Formula, System, Theory, Remark, Result
SiCl3CH3(ads) on Mo(110), -, rev-vdW-DF2, -, shortest bond from adsorbate Cl to surface Mo 2.71 Å; C-H bond length within the adsorbate 1.10 Å; C-Si bond length within the adsorbate 1.84 Å; longest Si-Cl bond length within the adsorbate 2.10 Å
atomic Cl adsorbed on bare β-Mo2N(001), coverage 0.69 per nm², vdW-DF2, "the surface is metastable, as it has a lower form; a bond of the surface opens", shortest bond from adsorbate Cl to surface Mo 2.61 Å
SiBr2Cl adsorbed on the (110) facet of Mo5Si3 with Si as the terminating layer, -, rev-vdW-DF2, -, shortest bond from adsorbate Cl to surface Mo 2.63 Å; shortest bond from adsorbate Si to surface Mo 2.47 Å; Cl-Si bond length within the adsorbate 2.18 Å; Si-Br bond length within the adsorbate 2.28 Å